With DFT-r2SCAN, we obtain for monoclinic O12Pb4TiZr3 [No. 8] (remark: signs depend on the cell's orientation) an electronic EO coefficient r11^el of 0.89 pm/V, an electronic EO coefficient r42^el of -0.71 pm/V, an electronic EO coefficient r23^el of -0.69 pm/V, an electronic EO coefficient r33^el of -0.08 pm/V, an electronic EO coefficient r62^el of -0.09 pm/V and an electronic EO coefficient r53^el of 0.35 pm/V.

With DFT-r2SCAN, we obtain for AgGeBO4 [I-4] (remark: signs depend on the cell's orientation) an electronic EO coefficient r13^el of -0.81 pm/V, an electronic EO coefficient r51^el of -0.84 pm/V, an electronic EO coefficient r63^el of 0.30 pm/V and an electronic EO coefficient r41^el of 0.31 pm/V.

Calculations on MgCdSe2 [R3m] with r2SCAN and r2SCAN+rVV10 (remark: signs depend on the cell's orientation) yield an electronic EO coefficient r22^el of -1.70 pm/V, an electronic EO coefficient r33^el of 2.02 pm/V, an electronic EO coefficient r13^el of -0.89 pm/V and an electronic EO coefficient r51^el of -0.90 pm/V.

Calculations on orthorhombic BeCdSe2 [No. 31] with DFT-r2SCAN (remark: signs depend on the cell's orientation) yield an electronic EO coefficient r23^el of -1.67 pm/V, an electronic EO coefficient r42^el of -1.78 pm/V, an electronic EO coefficient r51^el of 1.20 pm/V, an electronic EO coefficient r13^el of 1.23 pm/V and an electronic EO coefficient r33^el of -0.28 pm/V.

With r2SCAN and r2SCAN+rVV10, we obtain for triclinic GaPSSe3 [No. 1] (remark: signs depend on the cell's orientation) an electronic EO coefficient r52^el of -3.69 pm/V, an electronic EO coefficient r41^el of -3.72 pm/V, an electronic EO coefficient r63^el of -3.88 pm/V, an electronic EO coefficient r51^el of 2.03 pm/V, an electronic EO coefficient r13^el of 2.09 pm/V and an electronic EO coefficient r23^el of -1.94 pm/V.

With r2SCAN and r2SCAN+rVV10, we obtain for tetragonal AlGa2Sb3 [No. 119] (remark: signs depend on the cell's orientation) an electronic EO coefficient r13^el of -4.52 pm/V and an electronic EO coefficient r51^el of -4.53 pm/V.

Calculations on tetragonal Ba4BiOSb [No. 107] with r2SCAN and r2SCAN+rVV10 (remark: signs depend on the cell's orientation) yield an electronic EO coefficient r33^el of -3.07 pm/V, an electronic EO coefficient r51^el of 0.91 pm/V and an electronic EO coefficient r13^el of 0.86 pm/V.

Calculations on rhombohedral Ga7Te10 [No. 155] with r2SCAN and r2SCAN+rVV10 (remark: signs depend on the cell's orientation) yield an electronic EO coefficient r11^el of 1.69 pm/V and an electronic EO coefficient r41^el of 0.00 pm/V.